With DFT-r2SCAN, we obtain for O-deficient site (V_O) with added Cl close to the a-Al2O3/a-SiO2 interface (depth in a-Al2O3 = 0.6 Å, relative to interface 1) (remark: one site in one model; a metastable level in HSE06; includes a wider rearrangement of the stack; its depth differs with its charge; the same calculation in HSE06 missed its lab check) a transition level above valence band of amorphous Al2O3 (+1/0) of 3.77 eV and a transition level above valence band of amorphous Al2O3 (0/-1) of 2.46 eV.